Formula & System & Functional & Remark & Distance from Ru to C (the 3 nearest C) [Å] & Distance from Ru to C (the 4th nearest C) [Å] \\
\hline
4H-SiC & Ru substituting for Si (Ru_Si), 4H polytype, hexagonal (h) Si site, charge +1, 1 unpaired electron & HSE06 & rough, as its electronic state depends on the k-points & 1.95 & 1.97 \\